[PBEsol on HSE06 geometries] monoclinic zirconium(IV) oxide, Cd_Zr defect, charge -1, spin 1/2, about C1 symmetry, nucleus: Zr with 7 O at 1.99 to 2.32 Å, 4.71 Å from the atom with the most spin (remark: this charge is never the stable one; the isotropic part lacks core polarization): axial ⁹¹Zr hyperfine coupling b (A∥ = a + 2b) = -1.57 MHz
[r2SCAN on HSE06 geometries] HfZrO₄ (hafnium zirconate) (Pc), Rh_Hf defect, polar orthorhombic phase, Hf and Zr in alternate (001) planes, charge +1, spin 1, about C1 symmetry, nucleus: Zr with 7 O at 2.06 to 2.28 Å, 3.64 Å from the atom with the most spin (remark: hardly checked against measurements for such a metal; the isotropic part lacks core polarization; in a test radical the isotropic part was over 25% off the all-electron value): axial ⁹¹Zr hyperfine coupling b (A∥ = a + 2b) = -1.09 MHz